First-principles data

Pt2Au2Cu3 (P-1), (100) surface, 8.1 Å film / DFT-r2SCAN / average DOS within approximately ±0.2 eV of the Fermi level: 0.496 states/eV per atom
Ag₅Au (P4/mmm) / DFT-r2SCAN / average DOS within approximately ±0.2 eV of the Fermi level: 0.245 states/eV per atom
(010) PdTi surface (P2₁/m), slab thickness = 13.6 Å / optB86b-vdW / average DOS within approximately ±0.2 eV of the Fermi level: 1.347 states/eV per atom
BaRh2Si2 (P21/c), (010) surface, 10.0 Å film / DFT-HSE06 / average DOS within approximately ±0.2 eV of the Fermi level: 0.331 states/eV per atom
GaZnCuIr, (100)-cut slab, roughly 10 angstroms thick / DFT-PBEsol / average DOS within approximately ±0.2 eV of the Fermi level: 0.358 states/eV per atom
SnZrS₂Te₂ (Pm) / HSE06+D3(BJ) / average DOS within approximately ±0.2 eV of the Fermi level: 0.215 states/eV per atom
Ni4Au3 (I4/mmm), (100) surface, 6.9 Å film / DFT-PBEsol / average DOS within approximately ±0.2 eV of the Fermi level: 1.474 states/eV per atom / spin polarization near the Fermi level: -71.36 % / largest on-site spin moment: 0.722 μ_B
(112̄0) BaGeAs surface (P6̄m2), slab thickness = 9.2 Å / DFT-PBEsol / average DOS within approximately ±0.2 eV of the Fermi level: 0.363 states/eV per atom
Heusler ScPd2Al (Fm-3m) / r2SCAN-L / average DOS within approximately ±0.2 eV of the Fermi level: 0.487 states/eV per atom / average band velocity magnitude at E_F: 6.257 10⁵ m/s
NiGe, (101̄0)-cut slab, roughly 10 Å in thickness, outermost Ni sites occupied by Co / DFT-r2SCAN / average DOS within approximately ±0.2 eV of the Fermi level: 0.698 states/eV per atom
AuLa (Pnma) / r2SCAN+D3(BJ)-ATM / average DOS within approximately ±0.2 eV of the Fermi level: 0.783 states/eV per atom
PtIr₃ (R3̄m) / HSE03 / average DOS within approximately ±0.2 eV of the Fermi level: 0.820 states/eV per atom / average band velocity magnitude at E_F: 6.494 10⁵ m/s